{"formula": "NaLiBe2F6", "sg": "C2/c, no. 15", "case": "gap: G0W0, wavelength: 157, thickness: 500", "xc": "r²SCAN with independent particles and G0W0's gap, at 157 nm", "refractive index n at 157 nm (below the direct band gap)": 1.35, "optical birefringence at λ = 157 nm (provided ħω is below the direct bandgap)": 0.003}